H transfer from adsorbed cyclo[CH2CH2CHCHCH] to the Ni(111) surface to form adsorbed cyclopentadiene was studied in harmonic transition-state theory on rev-vdW-DF2 (remark: this method missed its lab check on barriers), where its log10 of the rate constant of the forward reaction in s⁻¹ at 200 °C equals 10.3, its log10 of the rate constant of the forward reaction in s⁻¹ at 300 °C equals 10.7, its log10 of the rate constant of the forward reaction in s⁻¹ at 400 °C equals 11.0 and its log10 k_b (s⁻¹ per site, unit coverages) at 300 °C equals 7.4.
The band of the antisymmetric N-H stretch of hydrogen-bonded NH2 bonded to Hf and Si (one mode per cell) at the reacting site after the step N-H* + Hf(OMe)4 → N-Hf(OMe)3* + MeOH on β-phase Si3N4 (0001) surface with areal densities of 6.0 NH2/nm² and 6.0 NH/nm² (cell area 1.5 nm²) was studied in r2SCAN+rVV10 (remark: the product may have lower forms), where its mean bond distance of the stretching bonds equals 1.017 Å, its longitudinal interatomic force constant (Cartesian IFC) of the bond equals 39.5 eV/Å² and its hydrogen-bonding distance r(H···N) equals 2.17 Å.
Within optB88-vdW//rev-vdW-DF2, CCHC(O)CHCCHC* on Ru(0001) (remark: the same calculation in rev-vdW-DF2 missed its lab check) is found to have an E_form (ref. CH4(g), H2O(g), H2(g)) of 6.73 eV.
the gas-phase reaction SiH3(OiPr) → SiH4 + Me2CO was studied in PBE0-D3(BJ) (remark: not checked against measurements), where its one-step enthalpic barrier at 298 K equals 265.9 kJ/mol and its activation entropy ΔS‡ at T = 298 K and p = 1 bar for a single step equals -18 J/(mol K).
the third intermediate in the aqueous cleavage of the Si-O bond of SiF3-OSiH3 (a cluster model of SiO2) by F⁻ (3 further explicit waters, etchant at 1 mol/L, associative path; at this point: adduct) was studied in B3LYP-D4/C-PCM, where its r(Si–O_leaving) equals 1.965 Å.
The band of the symmetric Si-O stretch of O bonded to C and Si (mixed with the Si-C stretch of CH2 bonded to C and Si; one mode per cell) at the reacting site after the step Si-H* + Si(nPr)(OMe)3 → Si-Si(nPr)(OMe)2* + MeOH on H-saturated Si(100)-2×1 (two H per dimer, one on each Si) (cell area 1.2 nm²) was studied in PBEsol (remark: not checked against measurements; the product may have lower forms), where its IR intensity per cell with the field normal to the surface equals 0.2 km/mol.
Within ωB97M-V//ωB97X-D3(BJ), gas-phase CH3CH2I activation by Ni(CO)3 through oxidative addition to yield Ni(C2H5)I(CO)3 (remark: this method missed its lab check on transition metals' reaction enthalpies; the path may end in a higher isomer of the product) is found to have a heat of reaction ΔH at 298 K of -7.4 kJ/mol, a ΔG_rxn (100 °C, 1 bar) of 54.8 kJ/mol, a ΔG_rxn (200 °C, 1 bar) of 72.1 kJ/mol, a ΔG_rxn (300 °C, 1 bar) of 89.3 kJ/mol and a ΔG_rxn (400 °C, 1 bar) of 106.5 kJ/mol.
Within rev-vdW-DF2 with HSE06 band edges, a substitutional arsenic impurity at the tellurium site in rhombohedral GeTe (μ_i = μ_i(pure element) for every species) (remark: not checked against measurements) is found to have a formation energy ΔE_f with the Fermi level at the center of the bandgap of 0.12 eV and a lowest-formation-energy charge state at midgap of -1 e.
wurtzite Al0.75Sc0.25N with 16.7% Y on the cation sublattice (Al28Sc12Y8N48 SQS (one configuration), (0001) film strained biaxially by +1%, homogeneous +P to -P or reverse switching through the layered hexagonal structure) was studied in r2SCAN+rVV10 (remark: this method missed its lab check; real films switch at far lower fields), where its forward-switching intrinsic E_c, from the steepest gradient of the energy–polarization path equals 18.7 MV/cm and its intrinsic coercive field for backward switching, from the steepest slope of the energy path equals 19.4 MV/cm.
Within transition-state theory on optB88-vdW//r2SCAN+rVV10, bis(ethylcyclopentadienyl)ruthenium adsorbed on a full inhibitor layer of aniline (bound by aniline + OH* → C6H6N* + H2O; 3.9 per nm²) on a-Ta2O5 with an OH site density of 4.7 sites/nm² (1.27 nm² supercell) (remark: not checked against measurements; one patch of a glass that a learned potential made; the slab has a lower form; with estimated vibrations) is found to have an Arrhenius activation energy of molecular desorption at 250 °C of 0.86 eV, a log10 of the rate coefficient for molecular desorption in s⁻¹ at 150 °C of 8.0, a log10 of the rate coefficient for molecular desorption in s⁻¹ at 250 °C of 10.0 and a log10 of the rate coefficient for molecular desorption in s⁻¹ at 350 °C of 11.3.
Within r2SCAN+rVV10, the ligand transfer O* + COF2 → O-COF* + F*, which hands F to a top Hf atom (originally bonded to 6 O) on clean (-111) facet of m-HfO2 (1.31 nm² surface cell) (remark: not checked against measurements) is found to have an adsorption energy before reaction (negative if bound) of -0.85 eV and a ΔE_rxn (separated reactants → product) of -3.14 eV.
substitutional Cu at a site 4.6 Å below the Mo(100) surface was studied in rev-vdW-DF2, where its z(Cu) − z(top atoms of clean surface) equals -4.62 Å, its off-centre displacement of the copper atom equals 0.02 Å, its shortest Cu–Mo distance equals 2.73 Å, its net Bader charge of Cu equals -0.35 e and its largest atomic displacement in the host lattice equals 0.09 Å.
Within PBE0-D3(BJ)/SMD//B3LYP-D4 with no outer waters, the aqueous conversion of [Zn(H3SiO4)(OH)(H2O)4] (octahedral, singlet, ligand bound by 1 O, protonated at O ×3) to [Zn(H3SiO4)(OH)(H2O)3] (trigonal bipyramidal, singlet, ligand bound by 1 O, protonated at O ×3) (balanced by liquid water; ligand, in any protonation state: silicate) (remark: not checked against measurements) is found to have a standard Gibbs energy change (ΔG°, 25 °C) of -4.5 kJ/mol.
Within HSE06 on r2SCAN geometries, an O atom (bonded to 1 In, 1 Ga and 1 Zn; 2.70 Å from the defect) at interstitial H (charge -1; as a hydroxyl; nearest metals Ga at 2.4 Å, In at 2.5 Å, Zn at 2.5 Å, In at 2.8 Å and In at 2.8 Å) in amorphous phase of InGaZnO4 (270 K/ps quench) (remark: such values missed their lab check; a learned potential made the glass; metals trap two of the electrons, and in HSE06 such forms are almost never as stable as charge +1; includes a lasting rearrangement of the glass) is found to have an oxygen-17 quadrupolar coupling C_Q of 4.50 MHz.
NiAl (CsCl prototype), Σ5 (310)[001] symmetric tilt GB, Si on Ni site (areal solute density 1/0.78 nm⁻²) was studied in RPBE (remark: not checked against measurements), where its Δ(2γ_int) per solute atom in the Rice-Wang model, solute at its most stable site on either fracture surface (negative = embrittling) equals -0.94 eV.
Within PBEsol, the Al adatom on the Al/Ru-terminated (211) surface of CsCl-type RuAl (ideal bulk termination) (remark: not checked against measurements; this ideal face wouldn't be stable in equilibrium; uses lower magnetic states in which it wasn't relaxed) is found to have an effective formation energy E_f,eff at T = 300 °C, referenced to the stoichiometric bulk of -0.47 eV.
Tetrakis(dimethylamido)hafnium adsorbed on a full inhibitor layer of 3-hexyne (bound by hexyne → C6H9* + ½ H2; 3.0 per nm²), less one molecule per cell, on pristine Pt(111) (1.67 nm² supercell) was studied in rev-vdW-DF2//r2SCAN+rVV10 (remark: not checked against measurements), where its molecular adsorption energy (negative if bound) equals -0.90 eV.
N–O bond cleavage in adsorbed NO on Co(0001), leaving N* and O* was studied in harmonic transition-state theory on r2SCAN+rVV10//rev-vdW-DF2 (remark: the same calculation in rev-vdW-DF2 missed its lab check on barriers), where its log10 of the rate constant of the forward reaction in s⁻¹ at 200 °C equals 3.5, its log10 of the rate constant of the forward reaction in s⁻¹ at 300 °C equals 5.1, its log10 of the rate constant of the forward reaction in s⁻¹ at 400 °C equals 6.3 and its log10 k_b (s⁻¹ per site, unit coverages) at 300 °C equals -8.2.
cleavage of fluorine from surface-bound SiF2, with SiF and F both staying adsorbed, on NbSi2(10-12) terminated by silicon was studied in harmonic transition-state theory on r2SCAN+rVV10//rev-vdW-DF2 (remark: the same calculation in rev-vdW-DF2 missed its lab check on barriers), where its log10 of the rate constant of the forward reaction in s⁻¹ at 200 °C equals 6.9, its log10 of the rate constant of the forward reaction in s⁻¹ at 300 °C equals 7.8, its log10 of the rate constant of the forward reaction in s⁻¹ at 400 °C equals 8.5, its log10 k_b (s⁻¹ per site, unit coverages) at 300 °C equals 5.5 and its log10 of the reactive sticking probability at 300 °C equals 0.0.
Within transition-state theory on r2SCAN+rVV10, the reaction C2H6ClOSi* + H* → C2H7ClOSi at a full inhibitor layer of dichlorodimethylsilane (bound by SiMe2Cl2 + H* → SiC2H6Cl* + HCl; 3.6 per nm²) on a-Al2O3 with an OH site density of 7.2 sites/nm² (1.11 nm² supercell) (remark: this method missed its lab check on layers' densities and losses; one patch of a glass that a learned potential made; the slab has a lower form) is found to have a forward activation energy from the Arrhenius equation at 250 °C of 0.59 eV, a log10 of the forward-reaction A-factor (in 1/s) at 250 °C of 12.8, a log10 of the forward rate coefficient in s⁻¹ at 250 °C of 7.1, a log10 of the rate constant of the reverse reaction in s⁻¹ at 250 °C of 12.6, an activation energy from the local Arrhenius slope for gaseous product desorption at 250 °C of 0.68 eV and a lg(A/s⁻¹), desorption of the gaseous product, T = 250 °C of 18.7.
wurtzite Al0.75Sc0.25N with 50% Ga on the cation sublattice (zero pressure, one Ga24Sc12Al12N48 SQS) was studied in r2SCAN+rVV10, where its c-axis longitudinal speed of sound under open-circuit conditions equals 7.90 km/s.
An In atom (bonded to 5 O at 2.09 to 2.21 Å) in amorphous In-Ga-Zn-O (In:Ga:Zn = 1:1:2) (quenched structure 6, no defects) was studied in HSE06 on r2SCAN geometries (remark: such values missed their lab check, which had only other elements; a learned potential made the glass), where its ¹¹⁵In C_Q equals 228 MHz.
A freestanding 0.64-nm-thick (110)-oriented thin film of IrAl (Pm-3m) (thickness: 3 atomic layers, adsorbate: O (ordered, top side only), coverage: 7.9 atoms/nm²) was studied in RPBE on rescaled r2SCAN geometries (remark: not checked against measurements), where its surface binding energy per adsorbed O atom with respect to ½ O2 (negative if favourable, not ZPE-corrected) equals -2.59 eV.
the reaction HCOOH* → HCO* + OH* on Cu(111) was studied in harmonic transition-state theory on RPBE//rev-vdW-DF2 (remark: the reactant is unbound in this method, so this means little), where its log10 of the rate constant of the forward reaction in s⁻¹ at 200 °C equals -5.5, its log10 of the rate constant of the forward reaction in s⁻¹ at 300 °C equals -2.5 and its log10 of the rate constant of the forward reaction in s⁻¹ at 400 °C equals -0.4.
An O atom (bonded to 2 In and 1 Ga; 3.84 Å from the defect) at interstitial H (charge -1; as a hydroxyl; nearest metals Ga at 2.4 Å, Zn at 2.4 Å, Ga at 2.6 Å, In at 2.8 Å and Zn at 2.9 Å) in amorphous In-Ga-Zn-O (In:Ga:Zn = 2:2:1) was studied in r²SCAN (remark: not checked against measurements; a learned potential made the glass; it may ionize in a larger cell; metals trap two of the electrons, and in HSE06 such forms are almost never as stable as charge +1; without the cell's charged background, about 0.2 eV higher per unit of positive charge; with the core hole its sign may differ), where its O 1s XPS binding energy shift (initial-state approximation) referenced to the mean of all O sites in the defect-free film equals 0.03 eV and its initial-state chemical shift of the O 1s XPS binding energy from the same atom's defect-free value equals -0.09 eV.
gaseous MoOF2 (name: difluorooxomolybdenum) was studied in binary-encounter-Bethe (BEB) theory on Hartree-Fock orbitals with an ωB97M-V threshold (remark: not checked against measurements; Hartree-Fock's electronic state may differ from DFT's), where its total cross section for ionization by electron impact at 100 eV equals 6.86 Å², its total cross section for ionization by electron impact at 200 eV equals 6.24 Å², its total cross section for ionization by electron impact at 500 eV equals 4.09 Å² and its total cross section for ionization by electron impact at 1000 eV equals 2.59 Å².
Within scalar-relativistic r2SCAN, the Cr + Cr system (two neutral atoms in free space) (putative electronic ground state) is found to have a gap from the lowest to the next electron configuration found with the atoms 0.2 Å apart of 0.18 eV, a gap from the lowest to the next electron configuration found with the atoms 0.35 Å apart of 0.17 eV, a gap from the lowest to the next electron configuration found with the atoms 0.4 Å apart of 0.54 eV, a gap from the lowest to the next electron configuration found with the atoms 0.5 Å apart of 0.05 eV, a gap from the lowest to the next electron configuration found with the atoms 1.2 Å apart of 0.96 eV and a gap from the lowest to the next electron configuration found with the atoms 1.3 Å apart of 1 eV.
Within ωB97M-V//ωB97X-D3(BJ), the gas-phase dissociation WCpH2 → WH2 + Cp (remark: not checked against measurements; a ground state's spin is unsure) is found to have a ΔE_diss(0 K) of 4.33 eV.
the gas-phase ion-pair formation e⁻ + HfCp(OMe)2 → HfCp(OMe)⁺ + OCH3⁻ + e⁻ was studied in B2GP-PLYP-D3(BJ)//ωB97X-D3(BJ) (remark: not checked against measurements), where its thermochemical reaction threshold ΔE(0 K) equals 9.45 eV.
perovskite SrTiO3 with 1 Ti replaced by Mg and 2 Sr by La in a supercell of 4 formula units (most stable configuration found, fully relaxed, P1 symmetry, pseudocubic a ≤ b ≤ c, clamped single-domain values at 0 K) was studied in LDA (remark: the same calculation in r2SCAN+rVV10 missed its lab check; the cell is polar, so this may be a frozen ferroelectric's response; omits the quantum motion that keeps real SrTiO3 non-polar), where its Tr(ε_static)/3 equals 73.7, its static κ along the a axis equals 53.3, its static dielectric constant along b equals 71.4 and its zero-frequency relative permittivity for E ∥ c equals 96.4.
Si_Ru in Ru(0001)/a-SiO2/Ru(0001) (O excess of 1.1 nm⁻²) (at interface 1, in the electrode monolayer next to the oxide, with 1 O–defect and 9 Ru–defect bonds, 10.5×10¹³ cm⁻²) was studied in PBEsol (remark: one site in one model; not checked against measurements), where its E_form at the electrode E_F (vs. Si and hcp Ru) equals -1.41 eV.
Within rev-vdW-DF2, adsorbed C2H5 on the Si-terminated (011) surface of MnP-type RhSi (axis convention b < a < c) is found to have a net adsorbate charge (Bader partitioning of the electron density) of -0.63 e, a ΔΦ_ads at an area of 1.58 nm² per adsorbate of -0.09 eV and a largest harmonic frequency of the adsorbed species of 2994 cm-1.